Computed values

crystal  space group  case  theory  result
TaGe  P4/nmm  (001) surface  the study of adsorption in HSE06 (starting from r²SCAN's structures)  adsorption energy of H by HSE06 0.07 eV; adsorption energy of Cl by HSE06 -0.26 eV; adsorption energy of H less that of Cl by HSE06 0.32 eV
CuAlGe2P4(010) surface  Pc  slab: large  the study of adsorption in HSE06 (starting from r²SCAN's structures)  adsorption energy of H by HSE06 -0.51 eV